Crystal & Space group & Functional & Result \\
\hline
Li$_8$CoN$_3$ & No. 12 & r2SCAN & distance to the convex hull 0.0 meV atom⁻¹; cohesion energy 3.08 eV per atom; mass per unit volume 2.02 g/cm³ \\
C$_6$H$_{18}$MgN$_4$O$_{12}$S$_2$ & No. 2 & r2SCAN+rVV10 & hole effective mass at 6° from [101] 12 m_e; hole effective mass at 5° from [10$\bar{1}$] 22 m_e \\
LaSc2Ag & P4mm & r2SCAN & incompressibility 53 GPa \\
LiNbF$_6$ & No. 148 & r2SCAN & mean Bader charge on lithium atoms 0.93 e; mean Bader charge on niobium atoms 3.18 e; mean Bader charge on fluorine atoms -0.69 e \\
CsKPtS$_2$ & No. 44 & r2SCAN+rVV10 & shortest Pt–S distance 2.38 Å; shortest K–S distance 3.35 Å; shortest Cs–S distance 3.37 Å \\
Bi$_2$NiCrO$_6$ & No. 14 & r2SCAN+U & PDOS(E$_F$) of bismuth 6s orbitals per eV per atom of Bi 0.085; PDOS(E$_F$) of bismuth 6p orbitals per eV per atom of Bi 0.025; PDOS(E$_F$) of nickel 3d orbitals per eV per atom of Ni 0.049; PDOS(E$_F$) of chromium 3d orbitals per eV per atom of Cr 0.57; PDOS(E$_F$) of oxygen 2p orbitals per eV per atom of O 0.19 \\
NaMgSbCl$_6$ & No. 163 & r2SCAN+rVV10 & mean Bader charge on sodium atoms 0.89 e; mean Bader charge on magnesium atoms 1.74 e; mean Bader charge on antimony atoms 1.71 e; mean Bader charge on chlorine atoms -0.72 e \\
C$_{12}$H$_{14}$MoO$_3$Si & No. 2 & r2SCAN+rVV10 & VB1–VB2 splitting 0.00 eV \\
NbFeCoIr & Pmmm & r2SCAN & magnetic moment on the niobium atom -0.43 Bohr magnetons; magnetic moment on the iron atom 2.53 Bohr magnetons; magnetic moment on the cobalt atom 1.03 Bohr magnetons; magnetic moment on the iridium atom 0.03 Bohr magnetons \\
Pt5Ga & Cmmm & r2SCAN & reflectivity for light of wavelength 450 nm 64 %; reflectivity for light of wavelength 550 nm 66 %; reflectivity for light of wavelength 633 nm 68 %; reflectivity for light of wavelength 650 nm 68 % \\
Li2Ba2SbP & P-6m2 & r2SCAN+rVV10 & mean Bader basin volume V$_{Bader}$ of Li 4.2 Å³; mean Bader basin volume V$_{Bader}$ of Ba 29.7 Å³; mean Bader basin volume V$_{Bader}$ of Sb 55.9 Å³; mean Bader basin volume V$_{Bader}$ of P 47.0 Å³ \\
WFe$_2$Pt$_9$ & No. 123 & r2SCAN & shortest Fe–Pt distance 2.69 Å; nearest-neighbour Pt–Pt distance 2.75 Å; shortest W–Pt distance 2.75 Å \\